First-principles data

| Compound | Space group | Functional | Theoretical energy band gap [eV] |
|---|---|---|---|
| ordered CdSe$_{0.5}$Te$_{0.5}$ | P3m1, No. 156 | GW (G₀W₀@r2SCAN) | 1.15 |
| Ga$_{2}$Mg$_{3}$O$_{6}$ | R3m, No. 160 | HSE06 | 4.22 |